a free-standing (111) film of 6 cation layers cut from polar orthorhombic (Pca21) HfO2, polar axis c, with 1 × (OH⁻ added on the positive face and H⁺ added on the negative face), doped with 2 Al for Hf and 1 O vacancy per 45 Å² cell, dopants in the outermost cation layer at the polarization's positive face by r²SCAN on r²SCAN+rVV10 geometries (remark: not checked against measurements; includes a lasting rearrangement of the host; sensitive to the arrangement of H) => change in vacuum-level offset upon doping (positive-polarization face minus negative-polarization face) 0.30 eV
Pca2_1 Hf0.5Zr0.5O2 (111) slab in vacuum (6 cation layers), polar axis c, Hf and Zr in alternate planes, with 1 × (OH⁻ added on the positive face and H⁺ added on the negative face), doped with 2 La for Hf and 1 O vacancy per 45 Å² cell, dopants in the outermost cation layer at the polarization's positive face by r²SCAN+rVV10 (remark: not checked against measurements; sensitive to the arrangement of H) => change in vacuum-level offset upon doping (positive-polarization face minus negative-polarization face) -1.31 eV
Pca2_1 Hf0.5Zr0.5O2 (111) slab in vacuum (6 cation layers), polar axis c, Hf and Zr in alternate planes, with 1 × (OH⁻ added on the positive face and H⁺ added on the negative face), doped with 1 Si for Hf per 45 Å² cell, dopants in the outermost cation layer at the polarization's positive face by r²SCAN+rVV10 (remark: not checked against measurements; sensitive to the arrangement of H) => change in vacuum-level offset upon doping (positive-polarization face minus negative-polarization face) -0.28 eV